linear response in r2SCAN gives Sc2Mg3Ni2 (No. 65) a λep of 0.32.
r²SCAN predicts that Pr3ZrSb5 (No. 193) has a mean atomic volume of 28.2 A^3/atom.
r2SCAN+rVV10 predicts that Ba4O3 (No. 166) has a volumetric mass density of 5.49 g/cc, a formation energy with respect to competing phases of 45 meV per atom, a cohesive energy of 4.86 eV per atom and a DOS at the Fermi level of 0.40 per eV per atom.
r²SCAN predicts that TbNiZn11 (C2/m) has a formation enthalpy of -0.25 eV per atom.